Simulation summary

With PET-MAD-S 1.6 (machine-learned potential), we obtain for SnGe11 (No. 156) (remark: without LO-TO splitting) a top zone-centre optical mode of 284 1/cm.
Calculations on In2PSb (P3m1) with RPBE (remark: without LO-TO splitting) yield a top zone-centre optical mode of 274 1/cm.
Calculations on Pb2CdI6 (P3m1) with SevenNet-l3i5+D3(BJ) (machine-learned potential) yield a lowest ω_opt(Γ) (< 0 if imaginary) of 10.37 1/cm.
With AM05, we obtain for zinc-blende Si0.5Ge0.5 (No. 216) a bulk modulus B0 of 80 GPa.